Simulation summary

## H_i in a-In-Ga-Mg-O (In:Ga:Mg = 1:1:1), N = 154 atoms, sample 2, E<sub>F</sub> − E<sub>CBM</sub> = 0, with respect to ½H<sub>2</sub>
DFT-r2SCAN results
remark: a learned potential made the glass; not checked against measurements; includes a lasting rearrangement of the glass
defect formation energy at the lowest-energy site (q = -1, OH beside two trapped electrons): -0.02 eV

## a single Zn adatom on Ru(0001)
DFT-PBEsol results
remark: the same calculation in r2SCAN+rVV10 missed its lab check on metal adatoms
adsorption energy relative to the free atom (negative = bound): -1.980 eV

## clean (001) surface of monoclinic WO<sub>3</sub>, ordered monolayer of the carboxylic acid C7HF5O2 (R-COOH → RCOO* + H*, R = pentafluorophenyl, H* on a surface anion)
r2SCAN+rVV10 on rev-vdW-DF2 geometries results
remark: this kind of calculation missed its lab check; at one density or more, protons moved, so the layer isn't quite the equation's product
packing density with the lower energy per molecule (1.84 vs. 3.69): 1.84 molecules/nm²

## hydroxylated α-Al<sub>2</sub>O<sub>3</sub>(0001) with a bridging OH density of 15.3 nm⁻², band of the rock of CH2 bonded to C and Ru (mixed with the bend of OH bonded to two Al; twist of CH2 bonded to C and Ru; the 3rd highest in wavenumber of 3 such; one mode per cell) at the reacting site after the step Ru(dmbd)(CO)3 → Ru(dmbd)(CO)2* + CO (dmbd = 2,3-dimethylbutadiene), cell area 1.4 nm²
rev-vdW-DF2 results
remark: not checked against measurements; the product may have lower forms
IR intensity per cell with the field normal to the surface: 7.9 km/mol